Calculated properties

Crystal & Space group & Functional & Volume [Å³ per atom] \\
\hline
Ca₂UP₂O₁₀ & C2/m & PBEsol & 13 \\
MgMnSi & P4/nmm & PBEsol & 15 \\